BPSG with an atomic ratio B:P:Si = 3:2:14 (modeled as Si28B6P4O75), reaction B-O + H2S → B-SH + H-O of one molecule with one B-O bond, one scissile bond (1.37 Å, chosen for a low TS), attacked B center bound to 3 O, leaving-group O to 1 B and 1 Si at 118° to the scissile bond by r²SCAN+rVV10 (remark: this method missed its lab check on reaction energies; the glass is a bond-switching model; the attacked bond doesn't fully break) => reaction energy ΔE referenced to the isolated molecule and the bare glass, negative if favorable 0.73 eV
reaction SiH2I2* → SiH2I* + I* on Si-terminated MnP-type RhSi(011) (axes b < a < c) precovered with 12.6 Si per nm², in-plane cell area 1.58 nm² by harmonic transition-state theory on RPBE//rev-vdW-DF2 (remark: the search may have missed a lower arrangement of the layer) => log10 kb (s⁻¹ per site, unit coverages) at 300 °C 1.2, reactive sticking coefficient at 300 °C (log10) -9.6
bixbyite O3Y2, Si_Y center, charge +2, spin 1/2, on the Y site with 6 O at a mean 2.28 Å, about C1 symmetry, nucleus: Si with 4 O at 1.68 to 1.69 Å, part of the defect, 2.97 Å from the atom with the most spin by PBEsol on HSE06 geometries => integrated spin magnetization in the atom's Voronoi volume -0.002 electrons
hydroxylated monoclinic ZrO2(-111), with 4.5 bridging OH per nm², C atom (bonded to H, O and C, and to O of the surface) of intact adsorbed benzaldehyde, coverage 0.75 per nm² by PBEsol ΔSCF on r²SCAN+rVV10 geometries (remark: its lab check passed, but had no case like this; a bond of the surface opens) => BE(C 1s) relative to E_vac of the surface prior to adsorption (single-line experimental calibration) 292.50 eV
vanadium-doped 2H-MoTe2 (P63/mmc) at a doping level of 4.1×10²⁰ atoms/cm³ (3.12% Mo-site substitution), layered bulk, neutral dopants in a periodic supercell, undoped r2SCAN+rVV10 lattice parameters, without SOC by TASK on r²SCAN+rVV10 geometries (remark: the same calculation in HSE06 missed its lab check) => calculated band gap change of the undoped host at the same hole concentration in a jellium background 0.002 eV
the aqueous cleavage of the Ge-O bond of Ge(OH)3-OGe(OH)3 (a cluster model of GeO2) by OH⁻, 6 further explicit waters, etchant at 1 mol/L, associative path by B3LYP-D4/C-PCM (remark: this method missed its lab check) => Gibbs free energy increase at 25 °C between the two points that define the ωB97M-V barrier 19.1 kJ/mol
N/InP(110) with 2.7 N atoms nm⁻² adsorbed on the originally clean surface, reaction 1/2 N2(g) → N(surface), surface area of 1.47 nm² per cell by RPBE//r²SCAN+rVV10 (remark: r2SCAN+rVV10 missed its lab check on metals; a rebuilt layer, which a real surface needn't reach) => integral reaction energy at this coverage, averaged from zero coverage 0.47 eV, mean energy change of the reaction on going from 1.4 nm⁻² to this coverage -0.03 eV
SiO2 on strained Si0.75Ge0.25(110), lattice-matched in-plane to Si, Si dangling bond (backed by three Si, a centre of the Pb family) with B in place of the Si near the interface, at a depth of 0.8 Å in the Si0.75Ge0.25 from interface 2 by HISS (remark: one site in one model; shallow levels aren't counted) => energetically favoured charge state with EF at the top of the Si0.75Ge0.25 valence band 0.00 e, favored charge state under n-type-limit conditions, EF = EC of Si0.75Ge0.25 -1 e
initially unpassivated cobalt (0001) surface with chlorine adsorbed to an areal density of 14.3 atoms/nm², reaction 1/2 Cl2(g) → Cl(surface), surface area of 0.63 nm² per cell by rev-vdW-DF2//r²SCAN+rVV10 (remark: r2SCAN+rVV10 missed its lab check; a rebuilt layer, which a real surface needn't reach) => integral reaction energy at this coverage, averaged from zero coverage -1.52 eV, mean energy change of the reaction on going from 9.5 nm⁻² to this coverage -0.68 eV
an O vacancy with added N near the interface of SiO2 on Si(001) (model 3), 1.8 Å into the amorphous SiO2 from interface 1 by hybrid DFT (HSE06) (remark: one site in one model; the defect moves or rebonds away from this site; its depth differs with its charge) => net spin moment of the cell at charge 0 1 μ_B, shortest bond length of the N atom, to Si, charge state 0 1.729 Å, q_IAO(N), charge state 0 -1.08 e, largest local magnetic moment by Hirshfeld analysis, on Si, charge state 0 0.49 μ_B
Br-doped Σ5 (310)[001] symmetric tilt grain boundary of bcc Mo, solute on the Mo site 2.1 Å away from the interface plane, boundary area of 0.78 nm² per solute atom by DFT (r2SCAN) (remark: this method missed its lab check) => segregation energy relative to a substitutional site in bulk Mo (negative = favorable segregation) -1.00 eV
gaseous Mn(OH)(hfac), name: (hexafluoroacetylacetonato)(hydroxo)manganese by G0W0@ωB97X-D3(BJ)//ωB97X-D3(BJ) (remark: not checked against measurements) => ionization energy of occupied level 31, counted from the highest, degenerate levels grouped 20.7 eV, ionization energy of occupied level 32, counted from the highest, degenerate levels grouped 21.4 eV, ionization energy of occupied level 33, counted from the highest, degenerate levels grouped 22.4 eV, ionization energy of occupied level 34, counted from the highest, degenerate levels grouped 24.1 eV, ionization energy of occupied level 35, counted from the highest, degenerate levels grouped 25.0 eV, ionization energy of occupied level 36, counted from the highest, degenerate levels grouped 26.0 eV
aqueous cleavage of the Si-As bond of SiH2(OH)-AsH2 (a cluster model of arsenic-doped silicon) by HF2⁻ with NH4⁺, associative route in 1 M pre-associated etchant with 3 extra explicit solvent waters by r²SCAN-D4/SMD//B3LYP-D4 (remark: this method missed its lab check; in ωB97M-V/SMD it lies below a neighboring minimum, so is no barrier from that side) => ΔG_TS2 (Si-As breaking + H transfer, T = 25 °C, relative to the free reactants) 30.7 kJ/mol
reaction CH3CH2OH* → CH3CH2O* + H* on Ru(0001) precovered with 1.3 COD per nm², 1.59 nm² cell, cod: 1,5-cyclooctadiene by r²SCAN+rVV10//rev-vdW-DF2 (remark: the same calculation in rev-vdW-DF2 missed its lab check on clean surfaces' barriers) => Ea from the adsorbed reactant 0.60 eV, reverse activation barrier from the separately adsorbed products 1.43 eV
originally adsorbate-free amorphous HfO2 following an uptake of 5.0 HBr per nm², surface area of 1.20 nm² per cell by r²SCAN+rVV10 (remark: a rebuilt layer, which a real surface needn't reach; one patch of a glass that a learned potential made) => highest occupied state of the slab's upper half relative to the vacuum level -7.20 eV, lowest unoccupied state in the upper half of the slab, referenced to the vacuum level -3.23 eV
galena (PbS) (Fm-3m), interstitial Al, with the pure elements as reservoirs by hybrid DFT (HSE06) (remark: a lower state may be missing; not checked against measurements) => midgap formation energy -0.26 eV, favored charge state for the Fermi level at the gap center 3 e, formation energy at the VBM for charge state +3 -1.46 eV
gas-phase reaction Ti(CH3O)3F + CH3OH → Ti(CH3O)4 + HF by ωB97X-D3(BJ) => r(Ti–O) for the bond formed in the first product 1.80 Å, BO_Mayer(Ti–O) of the new bond in product 1 0.97, q_Hirshfeld(Ti) in product 1 0.67 e, d(H–F) of the new bond in the second product 0.93 Å, Mayer bond order between the newly bonded H and F atoms in the second product 0.97
Al2O3 on Al0.25Ga0.75N(0001), O atom (bonded to 2 Al at 1.84 to 1.87 Å and 1 Ga at 1.85 Å; 3.0 Å from the defect's centre; 0.8 Å into the amorphous Al2O3 from the interface at the Ga face (0001) of Al0.25Ga0.75N) at a Ga dangling bond (backed by three N) with added OH (charge 0; 0.3 Å into the amorphous Al2O3 from the interface at the Ga face (0001) of Al0.25Ga0.75N) in a stack by PBEsol ΔSCF on HSE06 geometries (remark: atoms' shifts narrowly missed their lab check; one small model of the interface; the glass has partly ordered) => O 1s binding energy shift with respect to the same atom without the defect -0.32 eV, initial-state O 1s binding energy shift relative to the same atom in the defect-free structure -0.34 eV, O 1s ΔBE, final-state part (with defect minus without, same atom) 0.02 eV
amorphous indium-gallium oxide (2:1 In:Ga), In atom (bonded to 6 O at 2.08 to 2.47 Å), no defects, quench #4 by r²SCAN with semicore states (remark: such values missed their lab check, which had only other elements; a learned potential made the glass; the sign means little, as η is near 1) => ¹¹⁵In C_Q 303 MHz
CoCp(CO)2 adsorbed on bare rutile TiO2(110), coverage 0.87 per nm², intact by r²SCAN+rVV10 => shortest O(adsorbate)-Ti(surface) bond length 2.31 Å, largest Co-C bond length change, adsorbed minus free molecule -0.042 Å, largest change in carbon-carbon bond length on adsorption 0.035 Å, largest C-O bond length change, adsorbed minus free molecule 0.019 Å
Hf-doped Zn2SnO4 (P4122), 12.5% Hf_Zn, 3.1×10²¹ cm⁻³, neutral dopant in a periodic supercell, site coordinated by 6 O, undoped r2SCAN lattice parameters, site symmetry 1, without SOC by LAK on r²SCAN geometries (remark: not checked against measurements; another form is close in energy, and other methods may prefer it; the conduction band edge is ill-defined) => change in energy on doping of the lowest level arising from the conduction band edge splitting -0.733 eV, spectral weight of the lowest level of the split conduction band edge 69 %, shift of the second-lowest split CBM level upon doping 1.196 eV, spectral weight of the second-lowest sublevel of the split CBM 25 %
Ru/Si-terminated CsCl-type RuSi(110) precovered with 12.3 Si per nm², with OH adsorbed, in-plane cell area 0.97 nm² by optB88-vdW//rev-vdW-DF2 (remark: the same calculation in rev-vdW-DF2 missed its lab check on clean surfaces) => energy of formation from H2O(g) and H2(g) -0.96 eV, coverage-induced change in adsorption energy from the clean surface (positive if weaker) -0.37 eV
hydroxylated α-cristobalite SiO2(101) (single silanols, 4.9 OH/nm²), band of the O-H stretch of hydrogen-bonded OH bonded to In and Si (one mode per cell) at the reacting site after the step In-O-H* + HfCl4 → In-O-HfCl3* + HCl (earlier: InMe3 binds at O-H and loses Me as CH4, then H2O replaces the grafted group's Me with OH, releasing CH4 (twice)), in-plane cell area of 1.6 nm² by rev-vdW-DF2 (remark: not checked against measurements; the product may have lower forms) => IIR per cell (E ⊥ surface) 260 km/mol
uncovered (110) face of tantalum, N atom (in C2H5N; bonded to 2 C, and to 3 Ta of the surface) of reacted SiMe2(NMe2)2 (split into C4H12NSi (on Ta), C2H5N (on Ta) and H (on Ta)), θ = 0.81 nm⁻² by PBEsol ΔSCF on r²SCAN+rVV10 geometries (remark: not checked against measurements; other products may be lower) => N 1s CLS (reference: N bonded to 2 C and Si in gaseous BDMADMS, adsorbate-free surface WF added) -0.13 eV
Cl/GaN(10-10) with 12.2 Cl atoms nm⁻² adsorbed on the originally clean surface, reaction Cl(g) → Cl(surface), surface area of 0.99 nm² per cell by HSE06//r²SCAN+rVV10 (remark: not checked against measurements; a rebuilt layer, which a real surface needn't reach) => integral reaction energy at this coverage, averaged from zero coverage -2.53 eV
solid Au(C9H18N2)(hmds) (C9H18N2 has SMILES CC(C)N1[C-]=[N+](C(C)C)CC1), molecular crystal, space group C2/c, 2 formula units per primitive cell by r²SCAN-D4//rev-vdW-DF2 (remark: the same calculation in rev-vdW-DF2 missed its lab check on differences between like compounds; melting and decomposition are ignored; this method overstates metal-organics' vapor pressures, on average over tenfold) => log10 VP (Pa, 25 °C) -3.7, log10 VP (Pa, 125 °C) 2.1, log10 VP (Pa, 175 °C) 3.9, log10 VP (Pa, 225 °C) 5.4, sublimation temperature at 1 Torr vapor pressure 400 K
bixbyite In2O3, O_i-Sn_In associate, lowest-energy configuration for each charge state by DD-r²SCAN (remark: the pair may not be bound; the supercell may bias an open shell's anisotropy; not checked against measurements) => algebraically smallest eigenvalue of Pij, the elastic dipole tensor, in the +2 charge state with EF at the valence-band edge (positive if the crystal expands) 6.0 eV, intermediate principal value of the elastic dipole tensor (positive = expansive) for charge state +2, Fermi level at the VBM 9.4 eV, most positive principal value of the elastic dipole tensor for charge state +2, Fermi level pinned at the VBM (positive for an expansive defect) 16.1 eV
fcc Cu Σ3(111)[1-10] symmetrical tilt grain boundary with Na solute, 1 solute atom per 0.66 nm² by DFT (r2SCAN) (remark: this method missed its lab check) => impurity segregation energy from substitutional solution in bulk copper, energetically most favourable site (negative if bound) 0.00 eV
Al3Zr (Pm-3m), V_Zr-O_i associate by DFT (r2SCAN) (remark: not checked against measurements) => formation energy above that of the most favorable O site, at the Al-rich extreme where the formation energy of a native defect falls to zero 0.00 eV, formation energy above that of the most favorable O site, at the Zr-rich extreme where the formation energy of a native defect falls to zero 0.99 eV, formation energy relative to the most stable O site, at the midpoint of the chemical potential range 0.31 eV
4H-SiC (P63mc) with O on 6.25% of the Si sites (3.0×10²¹ cm⁻³), periodic array of neutral dopants, site beside 4 C (quasi-cubic), at the undoped r2SCAN lattice, site symmetry m, no spin-orbit coupling by LAK on r²SCAN geometries (remark: not checked against measurements; the structure may be peculiar to so small a cell; another form is close in energy, and other methods may prefer it; the valence band edge is ill-defined) => shift on doping of the fourth-lowest level into which the valence band edge splits 0.489 eV, spectral weight of the fourth-lowest level into which the valence band edge splits 26 %
gas-phase abstraction pathway from B(CH3)3 + CF3 to B(CH2)(CH3)2 + CHF3 by transition-state theory with Eckart tunneling on PW6B95-D3(BJ)//ωB97X-D3(BJ) => log10 of the high-pressure-limit rate constant (cm³ molecule⁻¹ s⁻¹) at 100 °C -16.7, log10 of the high-pressure-limit rate constant (cm³ molecule⁻¹ s⁻¹) at 200 °C -16.2, log10 of the high-pressure-limit rate constant (cm³ molecule⁻¹ s⁻¹) at 300 °C -15.8, log10 of the high-pressure-limit rate constant (cm³ molecule⁻¹ s⁻¹) at 400 °C -15.4
reaction Al(dmap)* → Al* + dmap* on Al-terminated θ-CuAl2(001) precovered with 2.7 dmap per nm², 1.83 nm² cell, dmap: 1-dimethylamino-2-propoxide by harmonic transition-state theory on optB88-vdW//rev-vdW-DF2 (remark: the same calculation in rev-vdW-DF2 missed its lab check on clean surfaces' barriers; the surface itself rearranges; the layer rearranges into a higher form than its reference, and a lower one may exist; the search may have missed a lower arrangement of the layer; only an estimate, as no saddle converged; may be too fast, as any rise to the separated fragments isn't counted) => log₁₀ of the forward rate constant kf (s⁻¹) at 200 °C 0.7, log₁₀ of the forward rate constant kf (s⁻¹) at 300 °C 2.3, log₁₀ of the forward rate constant kf (s⁻¹) at 400 °C 3.4